Computed values

H-terminated Si(111) with 7.8 H per nm² replaced by F, one impact of a neutral 25 eV Ar atom, normal incidence, aim point 0.1 Å from the highest-lying Si, line–atom distances 0.10 Å (F, 1.6 Å above top) and 0.10 Å (Si, at top), 0 K slab, at the peak of the force on the projectile by RPBE on r2SCAN geometries (remark: not checked against measurements; one trajectory, not a mean) → potential energy (relative to the slab at rest and the projectile far away) 12.64 eV